{"formula": "CuReO4", "sg": "P3_121, no. 152", "case": "(10-12) facet", "xc": "r2SCAN", "surface energy [J/m²]": 0.2}
{"formula": "Fe5Ga2Si", "sg": "I4/mmm", "case": "(101) surface", "xc": "r2SCAN", "surface energy [J/m²]": 1.8}
{"formula": "Ra2N", "sg": "P-3m1", "case": "(01-12) surface", "xc": "r²SCAN+D4", "surface energy [J/m²]": 0.3}
{"formula": "ArHgXe34", "sg": "P-6m2, no. 187", "case": "(10-12) facet", "xc": "r²SCAN+rVV10", "surface energy [J/m²]": 0.1}